formula  space group  functional  result
RbHgSe  Pmm2  r2SCAN+rVV10  effective hole mass along the crystallographic c axis 1.6 m₀; effective hole mass parallel to b 1.8 m₀; hole mass along the a-axis 1.9 m₀
Ba2GaGeP  P21/m  r2SCAN+rVV10  effective hole mass parallel to b 0.091 m₀; m* of holes at 8° from the c-axis 0.66 m₀; m<sub>h</sub> at 8° to the (100) plane normal 3.5 m₀
TlAgNpS3  Cmcm  r²SCAN  effective hole mass along the crystallographic c axis 1.2 m₀; effective hole mass parallel to b 3.9 m₀; hole mass along the a-axis 4.3 m₀
C13H7Cl2FO2  P21  r2SCAN+rVV10  effective hole mass parallel to b 8.4 m₀
ScGeTaO6  P42nm  r²SCAN  m<sub>h</sub>* (ab plane) 1.8 m₀; effective hole mass along the crystallographic c axis 2.2 m₀
C<sub>10</sub>H<sub>7</sub>CuN<sub>7</sub>O  P-1, no. 2  r2SCAN+rVV10  hole effective mass at 7° from the b axis 27 m₀
silver iron fluoride AgFeF<sub>4</sub>  Pmna, no. 53  r2SCAN+U  effective hole mass parallel to b 3.3 m₀; effective hole mass along the crystallographic c axis 3.4 m₀; hole mass along the a-axis 12 m₀
Sr<sub>2</sub>BiSbS<sub>5</sub>  Cmc2<sub>1</sub>, no. 36  r2SCAN+rVV10  effective hole mass along the crystallographic c axis 0.28 m₀; hole mass along the a-axis 0.97 m₀; effective hole mass parallel to b 6.6 m₀
CH<sub>6</sub>N<sub>5</sub>NaO<sub>3</sub>  C2/c, no. 15  r2SCAN+rVV10  effective mass of holes at 3° to the ab-plane normal 3.8 m₀; effective mass of holes at 3° to the a-axis 6.5 m₀
Cs<sub>2</sub>OsBr<sub>2</sub>F<sub>4</sub>  Fmmm, no. 69  r2SCAN+rVV10  hole mass along the a-axis 2.0 m₀; effective hole mass along the crystallographic c axis 3.1 m₀
CaNd2S2F4  I4/mmm  r²SCAN  m<sub>h</sub>* (ab plane) 0.42 m₀
Li<sub>2</sub>H<sub>2</sub>Te  Immm, no. 71  r²SCAN  hole mass along the a-axis 0.57 m₀; effective hole mass along the crystallographic c axis 0.98 m₀; effective hole mass parallel to b 4.5 m₀
RbZn<sub>4</sub>(BO<sub>3</sub>)<sub>3</sub>  P2/c, no. 13  r²SCAN  m<sub>h</sub> at 2° to the (100) plane normal 2.3 m₀; effective hole mass parallel to b 3.8 m₀; m* of holes at 2° from the c-axis 18 m₀
C<sub>12</sub>H<sub>28</sub>O<sub>4</sub>P<sub>2</sub>Se<sub>4</sub>  P-1, no. 2  r2SCAN+rVV10  m* of holes at 8° from the c-axis 14 m₀; hole mass 9° off the (010) normal 25 m₀
rubidium thallium copper chloride RbTlCuCl<sub>5</sub>  C2/c, no. 15  r2SCAN+rVV10  m<sub>h</sub> at 3° to the (100) plane normal 3.6 m₀; effective hole mass parallel to b 4.8 m₀; m* of holes at 3° from the c-axis 8.0 m₀
C<sub>18</sub>H<sub>24</sub>N<sub>2</sub>O<sub>4</sub>Pd  P-1, no. 2  r2SCAN+rVV10  hole effective mass at 3° from the b axis 19 m₀